{"formula": "stannite Cu2ZnSiTe4", "sg": "I-42m", "case": "self-trapped electron", "xc": "r²SCAN+rVV10", "remark": "no self-trapped carrier was found", "trapping energy [eV]": 0.00}